Relaxed structures from a DFT study of C2H2 adsorbed on Al-terminated θ-CuAl2(001) precovered with 5.5 N per nm²

They can include metastable forms and reference structures, such as a clean host or a free molecule. Learned potentials proposed many of the starting structures, and made any amorphous part.

A slab (Al64Cu24N8), relaxed in rev-vdW-DF2 with the first 48 atoms held:
96
Lattice="12.0884 0 0 0 12.0884 0 0 0 22.5" pbc="T T F"
Al 3.979 0.957 6
Al 10.023 0.957 6
Al 0.957 2.065 6
Al 7.001 2.065 6
Al 5.088 3.979 6
Al 11.132 3.979 6
Al 2.065 5.088 6
Al 8.11 5.088 6
Al 3.979 7.001 6
Al 10.023 7.001 6
Al 0.957 8.11 6
Al 7.001 8.11 6
Al 5.088 10.023 6
Al 11.132 10.023 6
Al 2.065 11.132 6
Al 8.11 11.132 6
Cu 0 0 7.218
Cu 6.044 0 7.218
Cu 3.022 3.022 7.218
Cu 9.066 3.022 7.218
Cu 0 6.044 7.218
Cu 6.044 6.044 7.218
Cu 3.022 9.066 7.218
Cu 9.066 9.066 7.218
Al 2.065 0.957 8.435
Al 8.11 0.957 8.435
Al 5.088 2.065 8.435
Al 11.132 2.065 8.435
Al 0.957 3.979 8.435
Al 7.001 3.979 8.435
Al 3.979 5.088 8.435
Al 10.023 5.088 8.435
Al 2.065 7.001 8.435
Al 8.11 7.001 8.435
Al 5.088 8.11 8.435
Al 11.132 8.11 8.435
Al 0.957 10.023 8.435
Al 7.001 10.023 8.435
Al 3.979 11.132 8.435
Al 10.023 11.132 8.435
Cu 0 0 9.653
Cu 6.044 0 9.653
Cu 3.022 3.022 9.653
Cu 9.066 3.022 9.653
Cu 0 6.044 9.653
Cu 6.044 6.044 9.653
Cu 3.022 9.066 9.653
Cu 9.066 9.066 9.653
Al 5.122 3.904 10.771
Al 11.167 3.903 10.77
Al 2.1 5.162 10.771
Al 8.145 5.163 10.77
Al 5.123 9.947 10.77
Al 11.167 9.947 10.77
Al 2.1 11.207 10.771
Al 8.145 11.208 10.77
Al 4.051 1.06 10.9
Al 10.096 1.06 10.902
Al 1.029 1.961 10.901
Al 7.073 1.963 10.9
Al 4.051 7.104 10.9
Al 10.095 7.104 10.901
Al 1.029 8.006 10.901
Al 7.073 8.006 10.902
Cu 2.969 3.157 12.128
Cu 9.013 3.158 12.128
Cu 5.991 5.909 12.128
Cu 12.036 5.908 12.128
Cu 2.969 9.202 12.128
Cu 9.014 9.202 12.128
Cu 5.992 11.953 12.128
Cu 12.035 11.953 12.128
Al 0.705 3.831 13.14
Al 6.75 3.832 13.139
Al 3.728 5.235 13.14
Al 9.772 5.235 13.139
Al 0.705 9.875 13.14
Al 6.75 9.876 13.14
Al 3.729 11.279 13.139
Al 9.772 11.278 13.141
Al 1.466 1.174 13.68
Al 7.509 1.174 13.678
Al 4.487 1.848 13.679
Al 10.531 1.847 13.68
Al 1.465 7.218 13.679
Al 7.508 7.218 13.68
Al 4.487 7.892 13.678
Al 10.531 7.892 13.679
N 3.162 0.624 14.154
N 9.207 0.624 14.155
N 0.14 2.396 14.155
N 6.184 2.397 14.153
N 3.162 6.669 14.154
N 9.206 6.67 14.154
N 0.14 8.441 14.154
N 6.184 8.442 14.154

A slab (Al64Cu24N8), relaxed in rev-vdW-DF2 with the first 48 atoms held:
96
Lattice="12.0884 0 0 0 12.0884 0 0 0 22.5" pbc="T T F"
Al 3.979 0.957 6
Al 10.023 0.957 6
Al 0.957 2.065 6
Al 7.001 2.065 6
Al 5.088 3.979 6
Al 11.132 3.979 6
Al 2.065 5.088 6
Al 8.11 5.088 6
Al 3.979 7.001 6
Al 10.023 7.001 6
Al 0.957 8.11 6
Al 7.001 8.11 6
Al 5.088 10.023 6
Al 11.132 10.023 6
Al 2.065 11.132 6
Al 8.11 11.132 6
Cu 0 0 7.218
Cu 6.044 0 7.218
Cu 3.022 3.022 7.218
Cu 9.066 3.022 7.218
Cu 0 6.044 7.218
Cu 6.044 6.044 7.218
Cu 3.022 9.066 7.218
Cu 9.066 9.066 7.218
Al 2.065 0.957 8.435
Al 8.11 0.957 8.435
Al 5.088 2.065 8.435
Al 11.132 2.065 8.435
Al 0.957 3.979 8.435
Al 7.001 3.979 8.435
Al 3.979 5.088 8.435
Al 10.023 5.088 8.435
Al 2.065 7.001 8.435
Al 8.11 7.001 8.435
Al 5.088 8.11 8.435
Al 11.132 8.11 8.435
Al 0.957 10.023 8.435
Al 7.001 10.023 8.435
Al 3.979 11.132 8.435
Al 10.023 11.132 8.435
Cu 0 0 9.653
Cu 6.044 0 9.653
Cu 3.022 3.022 9.653
Cu 9.066 3.022 9.653
Cu 0 6.044 9.653
Cu 6.044 6.044 9.653
Cu 3.022 9.066 9.653
Cu 9.066 9.066 9.653
Al 5.103 3.937 10.728
Al 11.147 3.937 10.728
Al 3.78 6.875 10.665
Al 9.824 6.875 10.665
Al 3.994 0.977 10.843
Al 10.039 0.977 10.843
Al 1.041 2.03 10.814
Al 7.085 2.029 10.814
Al 0.913 8.123 10.816
Al 6.958 8.123 10.816
Al 5.079 10.069 10.825
Al 11.124 10.07 10.825
Al 2.084 11.114 10.81
Al 8.128 11.114 10.81
Al 1.918 4.918 11.011
Al 7.962 4.917 11.011
Cu 5.786 6.133 11.946
Cu 11.83 6.133 11.945
Cu 3.036 8.92 11.99
Cu 9.081 8.919 11.99
Cu 3.217 3.014 12.239
Cu 9.261 3.013 12.239
Cu 5.965 0.111 12.265
Cu 12.011 0.111 12.264
Al 2.318 0.698 13.089
Al 8.362 0.697 13.089
Al 5.697 2.63 13.1
Al 11.741 2.629 13.1
Al 0.85 10.1 13.087
Al 6.894 10.1 13.086
Al 3.627 5.153 13.477
Al 9.671 5.153 13.476
Al 3.954 10.698 13.486
Al 9.998 10.698 13.486
N 5.231 6.027 13.889
N 11.275 6.027 13.888
Al 0.719 4.959 13.993
Al 6.763 4.959 13.995
Al 5.225 7.86 14.014
Al 11.269 7.86 14.014
N 3.674 8.843 13.959
N 9.718 8.844 13.959
N 2.226 5.952 14.35
N 8.27 5.953 14.35
Al 2.181 7.774 14.28
Al 8.225 7.775 14.281
N 0.682 8.784 14.346
N 6.726 8.784 14.345

A slab (Al64Cu24N8), relaxed in rev-vdW-DF2 with the first 48 atoms held:
96
Lattice="12.0884 0 0 0 12.0884 0 0 0 22.5" pbc="T T F"
Al 3.979 0.957 6
Al 10.023 0.957 6
Al 0.957 2.065 6
Al 7.001 2.065 6
Al 5.088 3.979 6
Al 11.132 3.979 6
Al 2.065 5.088 6
Al 8.11 5.088 6
Al 3.979 7.001 6
Al 10.023 7.001 6
Al 0.957 8.11 6
Al 7.001 8.11 6
Al 5.088 10.023 6
Al 11.132 10.023 6
Al 2.065 11.132 6
Al 8.11 11.132 6
Cu 0 0 7.218
Cu 6.044 0 7.218
Cu 3.022 3.022 7.218
Cu 9.066 3.022 7.218
Cu 0 6.044 7.218
Cu 6.044 6.044 7.218
Cu 3.022 9.066 7.218
Cu 9.066 9.066 7.218
Al 2.065 0.957 8.435
Al 8.11 0.957 8.435
Al 5.088 2.065 8.435
Al 11.132 2.065 8.435
Al 0.957 3.979 8.435
Al 7.001 3.979 8.435
Al 3.979 5.088 8.435
Al 10.023 5.088 8.435
Al 2.065 7.001 8.435
Al 8.11 7.001 8.435
Al 5.088 8.11 8.435
Al 11.132 8.11 8.435
Al 0.957 10.023 8.435
Al 7.001 10.023 8.435
Al 3.979 11.132 8.435
Al 10.023 11.132 8.435
Cu 0 0 9.653
Cu 6.044 0 9.653
Cu 3.022 3.022 9.653
Cu 9.066 3.022 9.653
Cu 0 6.044 9.653
Cu 6.044 6.044 9.653
Cu 3.022 9.066 9.653
Cu 9.066 9.066 9.653
Al 11.185 3.952 10.713
Al 11.195 9.893 10.749
Al 2.071 11.158 10.73
Al 3.979 1.01 10.814
Al 10.085 1.023 10.839
Al 0.982 1.996 10.844
Al 5.114 3.933 10.809
Al 2.122 5.171 10.782
Al 8.147 5.183 10.763
Al 5.131 9.954 10.802
Al 8.114 11.224 10.779
Al 7.023 1.988 10.888
Al 4.119 7.103 10.939
Al 10.094 7.104 10.939
Al 1.056 7.987 10.92
Al 7.101 8.003 10.921
Cu 9.087 3.143 11.955
Cu 12.019 11.905 12.041
Cu 12.051 5.932 12.139
Cu 3.022 9.211 12.128
Cu 9.034 9.309 12.126
Cu 2.889 3.111 12.198
Cu 6.137 5.804 12.23
Cu 5.912 12.013 12.188
Al 0.637 3.842 13.128
Al 3.717 5.262 13.112
Al 6.738 9.893 13.12
Al 0.818 9.958 13.146
Al 9.858 11.426 13.14
Al 3.448 11.564 13.104
Al 4.958 2.199 13.162
Al 10.01 5.421 13.451
Al 1.236 1.219 13.571
Al 7.325 4.049 13.68
Al 1.494 7.303 13.671
Al 7.562 7.266 13.739
Al 4.51 7.892 13.687
Al 7.457 1.067 13.771
Al 10.539 8.205 13.76
N 9.21 3.79 13.866
N 9.209 0.721 14.174
Al 10.252 2.243 14.151
N 6.429 2.541 14.196
N 12.073 2.465 14.179
N 3.17 6.682 14.163
N 9.302 6.917 14.241
N 6.201 8.462 14.164
N 0.206 8.561 14.177

A slab (Al64Cu24N8), relaxed in rev-vdW-DF2 with the first 48 atoms held:
96
Lattice="12.0884 0 0 0 12.0884 0 0 0 22.5" pbc="T T F"
Al 3.979 0.957 6
Al 10.023 0.957 6
Al 0.957 2.065 6
Al 7.001 2.065 6
Al 5.088 3.979 6
Al 11.132 3.979 6
Al 2.065 5.088 6
Al 8.11 5.088 6
Al 3.979 7.001 6
Al 10.023 7.001 6
Al 0.957 8.11 6
Al 7.001 8.11 6
Al 5.088 10.023 6
Al 11.132 10.023 6
Al 2.065 11.132 6
Al 8.11 11.132 6
Cu 0 0 7.218
Cu 6.044 0 7.218
Cu 3.022 3.022 7.218
Cu 9.066 3.022 7.218
Cu 0 6.044 7.218
Cu 6.044 6.044 7.218
Cu 3.022 9.066 7.218
Cu 9.066 9.066 7.218
Al 2.065 0.957 8.435
Al 8.11 0.957 8.435
Al 5.088 2.065 8.435
Al 11.132 2.065 8.435
Al 0.957 3.979 8.435
Al 7.001 3.979 8.435
Al 3.979 5.088 8.435
Al 10.023 5.088 8.435
Al 2.065 7.001 8.435
Al 8.11 7.001 8.435
Al 5.088 8.11 8.435
Al 11.132 8.11 8.435
Al 0.957 10.023 8.435
Al 7.001 10.023 8.435
Al 3.979 11.132 8.435
Al 10.023 11.132 8.435
Cu 0 0 9.653
Cu 6.044 0 9.653
Cu 3.022 3.022 9.653
Cu 9.066 3.022 9.653
Cu 0 6.044 9.653
Cu 6.044 6.044 9.653
Cu 3.022 9.066 9.653
Cu 9.066 9.066 9.653
Al 5.15 3.88 10.762
Al 11.156 3.96 10.801
Al 8.175 5.132 10.757
Al 2.098 5.159 10.827
Al 0.9 8.143 10.829
Al 5.098 9.935 10.799
Al 11.034 10.077 10.84
Al 2.106 11.193 10.774
Al 8.149 11.219 10.794
Al 4.057 1.036 10.887
Al 10.092 1.032 10.905
Al 7.11 1.931 10.886
Al 1.019 2.013 10.863
Al 4.055 7.083 10.908
Al 10.084 7.11 10.9
Al 7.018 7.993 10.881
Cu 3.006 3.112 12.129
Cu 9.092 3.064 12.142
Cu 6.088 5.842 12.117
Cu 8.886 9.184 12.057
Cu 6.013 11.913 12.118
Cu 0.017 12.031 12.07
Cu 12.011 6.022 12.232
Cu 2.881 9.134 12.21
Al 6.868 3.706 13.125
Al 0.672 3.779 13.107
Al 3.752 11.241 13.119
Al 9.741 5.193 13.154
Al 0.636 9.937 13.177
Al 6.822 9.911 13.218
Al 4.008 5 13.255
Al 1.906 7.007 13.265
Al 10.638 1.591 13.633
Al 7.539 7.251 13.648
Al 10.007 10.789 13.638
Al 7.684 0.992 13.651
Al 1.512 1.138 13.681
Al 4.579 1.772 13.666
Al 4.609 7.803 13.654
Al 10.483 7.85 13.652
N 3.215 0.595 14.139
N 6.322 2.225 14.094
N 0.169 2.342 14.148
N 9.348 0.351 14.178
N 3.413 6.475 14.168
N 9.188 6.628 14.166
N 6.23 8.461 14.184
N 11.236 9.449 14.153

A slab (Al64C2Cu24H2N8), relaxed in rev-vdW-DF2 with the first 48 atoms held:
100
Lattice="12.0884 0 0 0 12.0884 0 0 0 22.5" pbc="T T F"
Al 3.979 0.957 6
Al 10.023 0.957 6
Al 0.957 2.065 6
Al 7.001 2.065 6
Al 5.088 3.979 6
Al 11.132 3.979 6
Al 2.065 5.088 6
Al 8.11 5.088 6
Al 3.979 7.001 6
Al 10.023 7.001 6
Al 0.957 8.11 6
Al 7.001 8.11 6
Al 5.088 10.023 6
Al 11.132 10.023 6
Al 2.065 11.132 6
Al 8.11 11.132 6
Cu 0 0 7.218
Cu 6.044 0 7.218
Cu 3.022 3.022 7.218
Cu 9.066 3.022 7.218
Cu 0 6.044 7.218
Cu 6.044 6.044 7.218
Cu 3.022 9.066 7.218
Cu 9.066 9.066 7.218
Al 2.065 0.957 8.435
Al 8.11 0.957 8.435
Al 5.088 2.065 8.435
Al 11.132 2.065 8.435
Al 0.957 3.979 8.435
Al 7.001 3.979 8.435
Al 3.979 5.088 8.435
Al 10.023 5.088 8.435
Al 2.065 7.001 8.435
Al 8.11 7.001 8.435
Al 5.088 8.11 8.435
Al 11.132 8.11 8.435
Al 0.957 10.023 8.435
Al 7.001 10.023 8.435
Al 3.979 11.132 8.435
Al 10.023 11.132 8.435
Cu 0 0 9.653
Cu 6.044 0 9.653
Cu 3.022 3.022 9.653
Cu 9.066 3.022 9.653
Cu 0 6.044 9.653
Cu 6.044 6.044 9.653
Cu 3.022 9.066 9.653
Cu 9.066 9.066 9.653
Al 11.215 3.938 10.709
Al 5.105 3.975 10.796
Al 2.103 5.148 10.789
Al 8.148 5.224 10.752
Al 5.146 9.94 10.759
Al 11.186 9.912 10.767
Al 8.143 11.266 10.758
Al 3.938 0.977 10.862
Al 10.125 1.065 10.856
Al 7.006 2.035 10.862
Al 4.102 7.052 10.9
Al 10.107 7.125 10.928
Al 1.03 8.003 10.906
Al 7.094 8.043 10.911
Al 2.019 11.091 10.852
Al 1.013 1.926 10.956
Cu 9.069 3.216 11.951
Cu 12.027 11.899 12.047
Cu 12.068 5.99 12.136
Cu 3.023 9.094 12.067
Cu 9.052 9.386 12.133
Cu 2.86 3.106 12.228
Cu 6.133 5.891 12.223
Cu 5.996 12.085 12.152
Al 3.869 11.204 12.978
Al 4.997 2.332 13.097
Al 0.6 3.899 13.149
Al 3.691 5.278 13.11
Al 6.747 9.938 13.084
Al 9.85 11.543 13.146
Al 10.027 5.543 13.441
Al 1.07 10.236 13.474
Al 1.545 7.431 13.636
Al 4.563 7.873 13.643
Al 7.283 4.178 13.672
Al 7.617 7.373 13.722
Al 10.647 8.355 13.748
Al 0.886 1.234 13.762
Al 7.435 1.182 13.758
N 9.152 3.947 13.848
N 9.176 0.835 14.182
Al 10.139 2.405 14.206
N 6.421 2.652 14.196
N 3.184 6.717 14.151
N 9.376 7.077 14.207
N 6.22 8.523 14.153
N 0.305 8.718 14.201
N 11.931 2.65 14.265
C 2.885 11.305 14.698
C 1.766 12.053 15.001
H 3.273 10.626 15.481
H 1.325 11.921 16.006

A slab (Al64C2Cu24H2N8), relaxed in rev-vdW-DF2 with the first 48 atoms held:
100
Lattice="12.0884 0 0 0 12.0884 0 0 0 22.5" pbc="T T F"
Al 3.979 0.957 6
Al 10.023 0.957 6
Al 0.957 2.065 6
Al 7.001 2.065 6
Al 5.088 3.979 6
Al 11.132 3.979 6
Al 2.065 5.088 6
Al 8.11 5.088 6
Al 3.979 7.001 6
Al 10.023 7.001 6
Al 0.957 8.11 6
Al 7.001 8.11 6
Al 5.088 10.023 6
Al 11.132 10.023 6
Al 2.065 11.132 6
Al 8.11 11.132 6
Cu 0 0 7.218
Cu 6.044 0 7.218
Cu 3.022 3.022 7.218
Cu 9.066 3.022 7.218
Cu 0 6.044 7.218
Cu 6.044 6.044 7.218
Cu 3.022 9.066 7.218
Cu 9.066 9.066 7.218
Al 2.065 0.957 8.435
Al 8.11 0.957 8.435
Al 5.088 2.065 8.435
Al 11.132 2.065 8.435
Al 0.957 3.979 8.435
Al 7.001 3.979 8.435
Al 3.979 5.088 8.435
Al 10.023 5.088 8.435
Al 2.065 7.001 8.435
Al 8.11 7.001 8.435
Al 5.088 8.11 8.435
Al 11.132 8.11 8.435
Al 0.957 10.023 8.435
Al 7.001 10.023 8.435
Al 3.979 11.132 8.435
Al 10.023 11.132 8.435
Cu 0 0 9.653
Cu 6.044 0 9.653
Cu 3.022 3.022 9.653
Cu 9.066 3.022 9.653
Cu 0 6.044 9.653
Cu 6.044 6.044 9.653
Cu 3.022 9.066 9.653
Cu 9.066 9.066 9.653
Al 11.174 3.898 10.746
Al 11.154 9.948 10.749
Al 8.152 11.254 10.745
Al 5.145 3.86 10.756
Al 2.112 5.127 10.787
Al 8.184 5.158 10.802
Al 5.114 9.958 10.765
Al 2.106 11.182 10.792
Al 4.035 1.053 10.898
Al 10.124 1.096 10.919
Al 1.013 1.958 10.925
Al 7.131 1.972 10.929
Al 4.035 7.087 10.92
Al 10.056 7.125 10.9
Al 1.045 8.037 10.879
Al 7.046 8.015 10.869
Cu 12.08 5.975 11.967
Cu 6.054 5.878 12.085
Cu 8.947 9.262 12.07
Cu 12.053 11.892 12.123
Cu 5.994 11.966 12.119
Cu 2.889 3.121 12.158
Cu 9.143 3.281 12.205
Cu 2.981 9.148 12.16
Al 3.894 5.106 13.049
Al 6.788 3.787 13.108
Al 0.662 9.726 13.114
Al 6.763 9.894 13.139
Al 3.748 11.253 13.118
Al 9.773 11.305 13.085
Al 0.742 3.765 13.413
Al 4.61 7.859 13.514
Al 10.06 5.208 13.565
Al 7.484 7.153 13.636
Al 1.468 1.05 13.701
Al 7.489 1.124 13.705
Al 4.486 1.819 13.663
Al 10.531 1.819 13.736
Al 10.189 8.164 13.79
N 11.952 5.36 13.877
N 6.238 8.443 14.144
N 3.187 0.574 14.165
N 9.193 0.599 14.163
N 0.157 2.24 14.245
N 6.186 2.379 14.15
N 9.168 6.689 14.204
N 11.921 8.505 14.222
Al 0.758 6.942 14.309
C 3.672 6.196 14.727
C 2.521 6.79 15.201
H 4.506 6.091 15.451
H 2.563 7.177 16.236

A slab (Al64C2Cu24H2N8), relaxed in rev-vdW-DF2 with the first 48 atoms held:
100
Lattice="12.0884 0 0 0 12.0884 0 0 0 22.5" pbc="T T F"
Al 3.979 0.957 6
Al 10.023 0.957 6
Al 0.957 2.065 6
Al 7.001 2.065 6
Al 5.088 3.979 6
Al 11.132 3.979 6
Al 2.065 5.088 6
Al 8.11 5.088 6
Al 3.979 7.001 6
Al 10.023 7.001 6
Al 0.957 8.11 6
Al 7.001 8.11 6
Al 5.088 10.023 6
Al 11.132 10.023 6
Al 2.065 11.132 6
Al 8.11 11.132 6
Cu 0 0 7.218
Cu 6.044 0 7.218
Cu 3.022 3.022 7.218
Cu 9.066 3.022 7.218
Cu 0 6.044 7.218
Cu 6.044 6.044 7.218
Cu 3.022 9.066 7.218
Cu 9.066 9.066 7.218
Al 2.065 0.957 8.435
Al 8.11 0.957 8.435
Al 5.088 2.065 8.435
Al 11.132 2.065 8.435
Al 0.957 3.979 8.435
Al 7.001 3.979 8.435
Al 3.979 5.088 8.435
Al 10.023 5.088 8.435
Al 2.065 7.001 8.435
Al 8.11 7.001 8.435
Al 5.088 8.11 8.435
Al 11.132 8.11 8.435
Al 0.957 10.023 8.435
Al 7.001 10.023 8.435
Al 3.979 11.132 8.435
Al 10.023 11.132 8.435
Cu 0 0 9.653
Cu 6.044 0 9.653
Cu 3.022 3.022 9.653
Cu 9.066 3.022 9.653
Cu 0 6.044 9.653
Cu 6.044 6.044 9.653
Cu 3.022 9.066 9.653
Cu 9.066 9.066 9.653
Al 11.211 3.917 10.708
Al 11.18 9.924 10.748
Al 2.125 11.199 10.717
Al 10.107 1.026 10.837
Al 5.107 3.935 10.85
Al 2.114 5.177 10.775
Al 8.142 5.18 10.751
Al 5.132 9.954 10.777
Al 8.114 11.239 10.783
Al 1.039 1.961 10.894
Al 7.014 1.993 10.893
Al 4.12 7.093 10.924
Al 10.082 7.106 10.936
Al 1.026 7.982 10.892
Al 7.089 8.015 10.921
Al 4.041 1.116 10.985
Cu 9.081 3.14 11.949
Cu 12.027 5.929 12.128
Cu 2.981 9.141 12.085
Cu 9.019 9.328 12.132
Cu 12.07 11.919 12.054
Cu 2.901 3.173 12.184
Cu 6.137 5.833 12.211
Cu 5.926 12.022 12.188
Al 0.753 9.87 13.037
Al 3.636 11.264 13.029
Al 3.733 5.292 13.111
Al 6.724 9.91 13.114
Al 9.854 11.467 13.117
Al 0.639 3.886 13.155
Al 9.977 5.457 13.434
Al 1.168 1.27 13.584
Al 4.732 2.176 13.615
Al 7.299 4.077 13.632
Al 7.457 1.145 13.713
Al 1.46 7.274 13.67
Al 7.531 7.289 13.735
Al 4.479 7.936 13.69
N 9.187 3.825 13.844
Al 10.492 8.233 13.794
N 9.204 0.768 14.144
Al 10.239 2.296 14.162
N 12.056 2.535 14.223
N 6.42 2.589 14.193
N 3.156 6.706 14.158
N 0.175 8.538 14.169
N 6.175 8.489 14.163
N 9.266 6.936 14.254
C 2.785 0.187 14.574
C 3.442 1.366 14.91
H 2.181 11.769 15.354
H 3.238 1.82 15.896

A slab (Al64C2Cu24H2N8), relaxed in rev-vdW-DF2 with the first 48 atoms held:
100
Lattice="12.0884 0 0 0 12.0884 0 0 0 22.5" pbc="T T F"
Al 3.979 0.957 6
Al 10.023 0.957 6
Al 0.957 2.065 6
Al 7.001 2.065 6
Al 5.088 3.979 6
Al 11.132 3.979 6
Al 2.065 5.088 6
Al 8.11 5.088 6
Al 3.979 7.001 6
Al 10.023 7.001 6
Al 0.957 8.11 6
Al 7.001 8.11 6
Al 5.088 10.023 6
Al 11.132 10.023 6
Al 2.065 11.132 6
Al 8.11 11.132 6
Cu 0 0 7.218
Cu 6.044 0 7.218
Cu 3.022 3.022 7.218
Cu 9.066 3.022 7.218
Cu 0 6.044 7.218
Cu 6.044 6.044 7.218
Cu 3.022 9.066 7.218
Cu 9.066 9.066 7.218
Al 2.065 0.957 8.435
Al 8.11 0.957 8.435
Al 5.088 2.065 8.435
Al 11.132 2.065 8.435
Al 0.957 3.979 8.435
Al 7.001 3.979 8.435
Al 3.979 5.088 8.435
Al 10.023 5.088 8.435
Al 2.065 7.001 8.435
Al 8.11 7.001 8.435
Al 5.088 8.11 8.435
Al 11.132 8.11 8.435
Al 0.957 10.023 8.435
Al 7.001 10.023 8.435
Al 3.979 11.132 8.435
Al 10.023 11.132 8.435
Cu 0 0 9.653
Cu 6.044 0 9.653
Cu 3.022 3.022 9.653
Cu 9.066 3.022 9.653
Cu 0 6.044 9.653
Cu 6.044 6.044 9.653
Cu 3.022 9.066 9.653
Cu 9.066 9.066 9.653
Al 11.227 3.926 10.702
Al 3.959 0.982 10.812
Al 10.098 1.037 10.837
Al 5.115 3.955 10.77
Al 2.115 5.151 10.79
Al 8.156 5.2 10.755
Al 5.134 9.95 10.769
Al 11.184 9.901 10.774
Al 8.126 11.238 10.771
Al 1.012 1.931 10.9
Al 7.037 2.015 10.863
Al 4.099 7.087 10.929
Al 10.107 7.115 10.933
Al 1.044 8.006 10.925
Al 7.088 8.017 10.913
Al 2.007 11.103 10.854
Cu 9.112 3.185 11.954
Cu 12.004 11.881 12.032
Cu 12.068 5.945 12.131
Cu 3.001 9.196 12.132
Cu 9.025 9.329 12.124
Cu 2.88 3.083 12.222
Cu 6.143 5.823 12.223
Cu 5.994 12.065 12.153
Al 5.073 2.346 13.037
Al 3.774 11.398 13.001
Al 3.697 5.282 13.105
Al 6.726 9.903 13.089
Al 9.856 11.456 13.138
Al 0.644 3.866 13.164
Al 10.042 5.468 13.455
Al 1.114 1.204 13.582
Al 1.504 7.387 13.636
Al 0.898 10.197 13.617
Al 7.359 4.123 13.702
Al 7.571 7.295 13.727
Al 4.492 7.932 13.697
Al 7.478 1.135 13.756
Al 10.551 8.262 13.753
N 9.232 3.842 13.866
N 6.198 8.479 14.148
N 9.217 0.76 14.174
Al 10.247 2.29 14.174
N 12.059 2.514 14.226
N 6.464 2.609 14.197
N 3.16 6.71 14.153
N 9.317 6.965 14.226
N 0.2 8.594 14.2
C 2.804 0.126 14.579
C 1.681 11.485 14.957
H 3.278 0.815 15.3
H 1.258 11.631 15.967

A slab (Al64Cu24N8), relaxed in rev-vdW-DF2 with the first 48 atoms held:
96
Lattice="12.0884 0 0 0 12.0884 0 0 0 22.5" pbc="T T F"
Al 3.979 0.957 6
Al 10.023 0.957 6
Al 0.957 2.065 6
Al 7.001 2.065 6
Al 5.088 3.979 6
Al 11.132 3.979 6
Al 2.065 5.088 6
Al 8.11 5.088 6
Al 3.979 7.001 6
Al 10.023 7.001 6
Al 0.957 8.11 6
Al 7.001 8.11 6
Al 5.088 10.023 6
Al 11.132 10.023 6
Al 2.065 11.132 6
Al 8.11 11.132 6
Cu 0 0 7.218
Cu 6.044 0 7.218
Cu 3.022 3.022 7.218
Cu 9.066 3.022 7.218
Cu 0 6.044 7.218
Cu 6.044 6.044 7.218
Cu 3.022 9.066 7.218
Cu 9.066 9.066 7.218
Al 2.065 0.957 8.435
Al 8.11 0.957 8.435
Al 5.088 2.065 8.435
Al 11.132 2.065 8.435
Al 0.957 3.979 8.435
Al 7.001 3.979 8.435
Al 3.979 5.088 8.435
Al 10.023 5.088 8.435
Al 2.065 7.001 8.435
Al 8.11 7.001 8.435
Al 5.088 8.11 8.435
Al 11.132 8.11 8.435
Al 0.957 10.023 8.435
Al 7.001 10.023 8.435
Al 3.979 11.132 8.435
Al 10.023 11.132 8.435
Cu 0 0 9.653
Cu 6.044 0 9.653
Cu 3.022 3.022 9.653
Cu 9.066 3.022 9.653
Cu 0 6.044 9.653
Cu 6.044 6.044 9.653
Cu 3.022 9.066 9.653
Cu 9.066 9.066 9.653
Al 11.186 3.952 10.714
Al 2.074 11.159 10.729
Al 3.98 1.011 10.813
Al 10.086 1.023 10.838
Al 0.986 1.997 10.844
Al 5.112 3.936 10.812
Al 2.122 5.17 10.783
Al 8.146 5.181 10.763
Al 11.195 9.894 10.751
Al 5.129 9.957 10.806
Al 8.114 11.224 10.777
Al 7.024 1.992 10.886
Al 4.12 7.103 10.937
Al 10.095 7.104 10.938
Al 1.055 7.989 10.918
Al 7.098 8.005 10.92
Cu 9.091 3.142 11.955
Cu 12.021 11.906 12.041
Cu 12.055 5.933 12.139
Cu 3.022 9.211 12.128
Cu 9.034 9.309 12.126
Cu 2.892 3.112 12.202
Cu 6.141 5.806 12.23
Cu 5.916 12.018 12.189
Al 0.636 3.843 13.133
Al 3.72 5.263 13.114
Al 6.74 9.899 13.123
Al 0.821 9.962 13.149
Al 9.861 11.427 13.138
Al 3.453 11.567 13.101
Al 4.965 2.201 13.163
Al 10.013 5.421 13.451
Al 1.238 1.221 13.57
Al 7.332 4.049 13.681
Al 1.498 7.307 13.67
Al 7.566 7.273 13.733
Al 4.514 7.895 13.685
Al 7.458 1.065 13.779
Al 10.543 8.204 13.756
N 9.215 3.79 13.868
N 9.212 0.72 14.175
Al 10.255 2.243 14.156
N 6.435 2.541 14.199
N 12.076 2.463 14.183
N 3.174 6.686 14.163
N 9.304 6.919 14.238
N 6.204 8.466 14.163
N 0.208 8.563 14.176
